At the optB88-vdW//rev-vdW-DF2 level, CH3C* → CH2C* + H* on Al/Ru-terminated RuAl(110) (remark: the same calculation in rev-vdW-DF2 missed its lab check) shows an activation barrier from the adsorbed reactant of 0.71 eV.
According to ωB97M-V/C-PCM//B3LYP-D4, the aqueous cleavage of the Al-N bond of Al(OH)F(H2O)-NHAl(OH)2(H2O) (a cluster model of AlN) by F⁻ (3 further explicit waters, etchant at 1 mol/L, a path on which the metal first binds the new group) (remark: this method missed its lab check; the metal has fewer neighbors than in many solids, so may react far more easily than its film; the metal may hold too few waters; ωB97M-V's barriers on metals are below measured ones; forms with a further bridge, which can be much lower, were left out) has a Gibbs energy barrier at 25 °C (largest rise from the reactants or any minimum reached first) of 36.1 kJ/mol and a log10 of the Eyring rate per bond in s⁻¹ (25 °C, 1 mol/L of etchant) of 6.5.
According to r2SCAN+rVV10, SiHMe3 adsorbed on a free monolayer of WS2 (coverage 0.72 per nm², intact) has a deformation energy of the surface of 0.00 eV, a deformation energy of the adsorbate of 0.00 eV, an interaction energy of the deformed adsorbate and surface of -0.32 eV and a nonlocal dispersion term of the adsorption energy of -0.27 eV.
According to rev-vdW-DF2, the band of the antisymmetric C-H stretch of CH3 bonded to Ru (2 modes per cell) at the reacting site after the step Pt(MeCp)Me3 → Pt(MeCp)Me2* + Me* on Ru(0001), with a quarter layer of O in hcp hollows (2×2) (1.0 nm² cell) (remark: not checked against measurements; the product may have lower forms) has an infrared intensity (per cell, field normal to the surface) of 0.0 km/mol.
According to PBEsol ΔSCF on r2SCAN+rVV10 geometries, a surface Si atom (bonded to 3 N, and to N of the adsorbate; 0.4 Å above the adsorbate-free surface's top heavy atom; Si-N 1.67 to 1.77 Å, Si-adsorbate N 1.81 Å) beside reacted Hf(NMe2)4 (split into C6H17HfN3 (on N and Si), H (on N) and C2H6N (on Si)) on pristine (10-10) facet of β-phase Si3N4 (coverage 0.76 per nm²) (remark: its lab check passed, but had no case like this; other products may be lower) has a core-level Si 2p3/2 binding energy (from the vacuum level of the adsorbate-free surface, calibrated to one measured line) of 108.22 eV and a core-level Si 2p3/2 binding-energy shift (relative to the substrate's own line) of 0.94 eV.
At the r2SCAN level, scandium incorporated on the hafnium sublattice neighboring an oxygen-site vacancy in baddeleyite-type hafnium(IV) oxide (in its lowest form at each charge) (remark: the supercell may bias an open shell's anisotropy; not checked against measurements) shows a lowest principal value of the elastic dipole (positive if it expands the crystal) (charge 0) of -3.9 eV, a middle principal value of the elastic dipole (positive if it expands the crystal) (charge 0) of -1.6 eV and a highest principal value of the elastic dipole (positive if it expands the crystal) (charge 0) of -0.2 eV.
At the HSE06 level, palladium incorporated on the titanium sublattice in tetragonal strontium titanium trioxide (charge -1, spin 1/2, about C1 symmetry, nucleus: Sr with 12 O at 2.56 to 2.90 Å, 3.39 Å from the atom with the most spin) (remark: some of the distortion may be the host's own) shows a net spin on the atom (in its Voronoi cell) of -0.001 electrons and a net d spin on the atom (in its PAW sphere) of -0.001 electrons.
According to r2SCAN on HSE06 geometries, boron incorporated on the aluminum sublattice neighboring yttrium incorporated on the aluminum sublattice in aluminium nitride (charge -1, spin 1/2, about Cs symmetry, nucleus: Al with 4 N at 1.85 to 1.90 Å, 4.6 Å from the atom with the most spin) (remark: rough, as it's sensitive to the k-mesh; the isotropic part lacks core polarization) has an isotropic ²⁷Al hyperfine coupling a of 13.2 MHz and an axial ²⁷Al hyperfine coupling b (A∥ = a + 2b) of 0.89 MHz.
According to r2SCAN molecular dynamics, one impact of a neutral 25 eV Ar atom on bare MgO(100) (incident along the normal, on a line that passes 1.09 Å from O at the top and 1.11 Å from Mg at the top, slab at 0 K, depths below the host's highest atom, negative above it) (remark: one trajectory, not a mean) has a depth of the projectile (at 1.2 fs) of -3.87 Å, a depth of the projectile (at 7.1 fs) of -3.22 Å, a depth of the projectile (at 13 fs) of -2.57 Å, a depth of the projectile (at 19 fs) of -1.92 Å, a depth of the projectile (at 25.5 fs) of -1.28 Å and a depth of the projectile (at 28.7 fs) of -1.04 Å.
At the DD-PBE0 on HSE06 geometries level, Zn on Ga's site next to Zn on Ga's site in wurtzite GaN (space group P63mc) (charge 0, spin 1, about Cs symmetry, nucleus: N with 3 Ga at 1.92 to 1.94 Å and 1 Zn at 2.02 Å, 3.21 Å from the atom with the most spin, mean of 2 alike) (remark: probably depends on the cell's size; the sign means little, as η is near 1) shows a quadrupole coupling eQVzz/h of ¹⁴N of 0.37 MHz.
According to HSE06 ΔSCF on r2SCAN geometries, a Zn atom (with a share of the trapped electrons; neighbours O at 1.98 and 1.98 Å; H at 1.94 Å; nearest metal Ga at 2.49 Å; 1.23 Å from the defect) at an O vacancy holding one H (charge -1; as H on metal; the missing O was bonded to 1 Ga and 2 Zn; nearest metals Zn at 1.2 Å, Zn at 1.8 Å, Ga at 1.9 Å, Zn at 3.3 Å and Ga at 3.8 Å) in low-density a-InGaZnO4 (ρ = 5.53 g/cm³) (remark: not checked against measurements; a learned potential made the glass; it may ionize in a larger cell; metals trap two of the electrons, and in HSE06 such forms are almost never as stable as charge +1; without the cell's charged background, about 0.2 eV higher per unit of positive charge) has a core-level Zn 2p binding-energy shift (relative to its element's mean in the defect-free film) of -0.34 eV.
At the RPBE//rev-vdW-DF2 level, H2O2 adsorbed on the Co(0001) surface (remark: the same calculation in rev-vdW-DF2 missed its lab check; some starts fell apart, so it may be short-lived) shows an adsorption energy (negative if bound) of -0.05 eV and a formation energy (against H2O(g) and H2(g)) of 3.44 eV.
At the DD-r2SCAN level, silicon incorporated on the aluminum sublattice in α-aluminum(III) oxide (space group R-3c, #167) (net spin 0 μB at charge -1 and 1 μB at charge -2) (remark: it has rearranged away from the named sites; such values missed their lab check) shows a vertical photoionization energy (electron release from charge -2) of 3.82 eV and a vertical emission energy if radiative (hole capture at charge -2) of 6.33 eV.
According to HSE06, a Ga vacancy near the interface of SiO2 on the polar faces of GaN (0.6 Å into the GaN from interface 1, the Ga face, (0001), of GaN against SiO2, at a site bonded to 3 N + 1 O) (remark: one site in one model; a metastable level; includes a wider rearrangement of the stack; the carrier is trapped on other atoms nearby; this method missed its lab check; includes rebonding) has a vertical level above valence band of GaN (charge 0 to +1) of 1.89 eV, a relaxation energy after the vertical transition (charge 0 to +1) of 1.15 eV and a mass-weighted displacement ΔQ between the charge states (+1/0) of 6.4 amu^½ Å.
At the LAK on r2SCAN geometries level, AlN (hexagonal, P63mc) with 2.78% Se occupancy on the N site (1.3×10²¹ cm⁻³) (periodic array of neutral dopants, at the undoped r2SCAN lattice, site symmetry m, no spin-orbit coupling) (remark: not checked against measurements) shows a calculated mean energy of the majority-spin impurity band in the gap (above the valence band edge) of 3.89 eV, a calculated bottom of the majority-spin impurity band in the gap (above the valence band edge) of 3.75 eV, a calculated top of the majority-spin impurity band in the gap (above the valence band edge) of 3.96 eV, a filling of the majority-spin impurity band in the gap of 100 %, a share on Se of the majority-spin impurity band in the gap of 0.0 % and a share on Se's neighbors of the majority-spin impurity band in the gap of 22 %.
At the r2SCAN level, a Ga atom (neighbours O at 1.84, 1.86, 1.86 and 1.89 Å; nearest metal Ga at 3.02 Å) in amorphous In-Ga oxide (In:Ga = 2:1) (defect-free, quenched sample 8) (remark: not checked against measurements; a learned potential made the glass) shows an initial-state Ga 1s binding-energy shift (relative to its element's mean in the defect-free film) of 0.10 eV.
At the rev-vdW-DF2 level, a layer of atomic F on the Mo(110) surface (10.7 F atoms/nm²) (remark: this method missed its lab check on pure metals) shows a mean adsorption energy per F atom (F taken from gaseous HF minus ½ H2, negative if exothermic) of -1.32 eV.
At the binary-encounter-Bethe (BEB) theory on Hartree-Fock orbitals with an ωB97M-V threshold level, gaseous SeHF (name: fluorohydridoselenium) (remark: this method missed its lab check) shows a peak total electron-impact ionization cross section of 5.06 Å².
According to PBEsol on HSE06 geometries, fluorine incorporated on the oxygen sublattice neighboring titanium incorporated on the zirconium sublattice in monoclinic zirconium(IV) oxide (space group P2_1/c, #14) (charge -1, spin 1, on the O site with 3 Zr at a mean 2.09 Å, about C1 symmetry, nucleus: F with 2 Zr at 2.15 to 2.26 Å and 1 Ti at 2.20 Å, part of the defect, 2.2 Å from the atom with the most spin) has a net spin on the atom (in its Voronoi cell) of 0.020 electrons.
At the PBEsol ΔSCF on r2SCAN geometries level, silicon incorporated on the aluminum sublattice neighboring an oxygen-site vacancy in rhombohedral perovskite lanthanum aluminium oxide (charge +1, atom: Si with 5 O at 1.81 to 1.83 Å, part of the defect) (remark: such values missed their lab check; the frozen core may make Si's shifts 10 to 20% too large) shows a core-level Si 2p binding-energy shift (relative to Si on Al's site at charge +1) of -0.91 eV.
At the r2SCAN+rVV10 level, the reaction O-H* + Zr(NEtMe)4 → O-Zr(NEtMe)3* + HNEtMe (first ligand exchange) on hydroxylated (0001) slab of hexagonal La2O3 bearing 10.0 OH per square nanometer of surface (1.20 nm² cell) (remark: this method missed its lab check on barriers; crowded by its periodic images) shows an activation barrier (from the adsorbed state) of 0.21 eV, a transition-state energy (relative to the separated reactants) of -1.77 eV and a reverse barrier (from the adsorbed products) of 0.43 eV.
At the ωB97X-D3(BJ) level, the gas-phase oxidative addition of HBr to Rh(acac) to give RhH(acac)Br (acac: acetylacetonate) shows a Br-H distance (reacting bond in the second reactant) of 1.42 Å, a Br-H Mayer bond order (reacting bond in the second reactant) of 0.99 and a Hirshfeld charge on the Br in the second reactant of -0.10 e.
According to r2SCAN, an O atom (bonded to 3 In and 1 Ga; 3.63 Å from the defect) at interstitial H (charge -1; as a hydroxyl; nearest metals Ga at 2.5 Å, In at 2.6 Å, In at 2.6 Å, Ga at 2.6 Å and In at 3.1 Å) in amorphous In-Ga-Zn-O (In:Ga:Zn = 3:1:1) (remark: not checked against measurements; a learned potential made the glass; metals trap two of the electrons, and in HSE06 such forms are almost never as stable as charge +1; without the cell's charged background, about 0.2 eV higher per unit of positive charge; with the core hole its sign may differ) has an initial-state O 1s binding-energy shift (relative to its element's mean in the defect-free film) of 0.27 eV and an initial-state O 1s binding-energy shift (relative to the same atom without the defect) of 0.53 eV.
According to RPBE//r2SCAN+rVV10, the etch step (*Si)3SiBr + H2O(g) → (*Si)3Si(OH) + HBr(g) (H2O replacing Br) on Si(111) with a monolayer of Br (one on each outermost Si atom) (1.15 nm² cell) (remark: not checked against measurements) has an adsorption energy before reaction (negative if bound) of 0.03 eV, a reaction energy (from the separated reactants to the separated products) of -0.11 eV, a reaction energy (from the separated reactants to the adsorbed products, before desorption) of -0.12 eV and a desorption energy of the gaseous product of 0.01 eV.
At the r2SCAN level, hafnium diboride (space group P6/mmm, #191) (AlB2-type structure, in tension along [2-1-10], other stresses relaxed) (remark: past the first instability in r2SCAN) shows a transverse strain (perpendicular to the load and to [0001], at 12.5% tensile strain) of -0.3 %, a transverse strain (perpendicular to the load and to [0001], at 15% tensile strain) of -0.4 %, a transverse strain (perpendicular to the load and to [0001], at 17.5% tensile strain) of -0.5 %, a transverse strain (perpendicular to the load and to [0001], at 20% tensile strain) of -0.7 %, a transverse strain (perpendicular to the load and to [0001], at 22.5% tensile strain) of -0.9 % and a transverse strain (perpendicular to the load and to [0001], at 25% tensile strain) of -1.1 %.
At the HSE06-D3(BJ)//r2SCAN+rVV10 level, the reaction O-AlEt(OH)* + H2O → O-Al(OH)2* + C2H6 (co-reactant's ligand exchange; following O-H* + AlEt3 → O-AlEt2* + C2H6 and then O-AlEt2* + H2O → O-AlEt(OH)* + C2H6; the grafted Al is bonded to one O and one OH of the surface) on α-cristobalite SiO2(101) with 4.9 single silanols per nm² (1.63 nm² cell) (remark: r2SCAN+rVV10 missed its lab check on barriers) shows an activation barrier (from the adsorbed state) of 1.42 eV, a transition-state energy (relative to the separated reactants) of 0.34 eV and a reverse barrier (from the adsorbed products) of 2.08 eV.
According to rev-vdW-DF2 on r2SCAN+rVV10 geometries, one triplet O2 molecule in La2Si2O7 in the amorphous state (at one cell's bottleneck, centred 1.36 Å from the nearest atom of the undisturbed glass, closest contact O to O 2.51 Å) (remark: not checked against measurements; a learned potential made the glass; bonds of the glass change; the search can miss sites where the gas takes an electron or reacts; a lower path may be missing) has a barrier to permeation (highest point of the easiest path through the glass, relative to the free gas) of 2.15 eV and a barrier to diffusion (highest point of the easiest path through the glass, relative to the lowest site) of 2.15 eV.
According to r2SCAN + one-dimensional multiphonon theory with HSE06 coupling, tantalum incorporated on the gallium sublattice in CuAu-type In0.5Ga0.5As (net spin 0 μB at charge +2 and 1 μB at charge +1) (remark: other routes probably dominate; such values missed their lab check badly, and real capture can be far faster) has a direct multiphonon capture cross-section at 300 K (electron capture at charge +2) of 1e-15 cm² and a direct multiphonon capture cross-section at 300 K (hole capture at charge +1) of 1.9e-20 cm².
According to HSE06 on r2SCAN geometries, an O atom (bonded to 3 Ga; 3.58 Å from the defect) at interstitial H (charge -1; as H on metal; nearest metals Ga at 1.6 Å, Ga at 2.0 Å, Ga at 3.1 Å, Ga at 3.6 Å and Ga at 3.6 Å) in amorphous Ga2O3 (remark: such values missed their lab check; a learned potential made the glass; usually not the lowest form at this charge) has a quadrupole coupling C_Q of ¹⁷O of 5.20 MHz.
At the r2SCAN level, O_i defect in amorphous In-Ga-Zn oxide, cation ratio In:Ga:Zn = 4:1:1 (charge -2, as an oxide ion, with O bonded to Ga at 1.99 Å, Zn at 2.04 Å, In at 2.14 Å, Ga at 2.14 Å) (remark: a learned potential made the glass) shows a highest harmonic wavenumber of the defect's atoms, with the host held of 514 cm-1 and a Bader charge of that O of -1.31 e.
At the rev-vdW-DF2 level, the band of the antisymmetric Sn-O stretch of O bonded to Hf and three Sn (the higher in wavenumber of 2 such; one mode per cell) at the reacting site after the step HfCl4 → HfCl3* + Cl* on uncovered rutile SnO2(110) slab (1.3 nm² cell) (remark: the product may have lower forms) shows a mean length of the stretching bonds of 2.136 Å.
According to r2SCAN, an In atom (bonded to 5 O; 3.99 Å from the defect) at an O vacancy holding two H (charge +2; as one H on metal and a hydroxyl; the missing O was bonded to 2 Ga and 1 Zn; nearest metals Ga at 1.8 Å, Ga at 1.9 Å, Zn at 2.6 Å, Ga at 2.9 Å and Ga at 3.7 Å) in amorphous In-Ga-Zn-O (In:Ga:Zn = 1:4:1) (remark: such values missed their lab check, which had only other elements; a learned potential made the glass) has a quadrupole coupling C_Q of ¹¹⁵In of -136 MHz and a field-gradient asymmetry η of 0.40.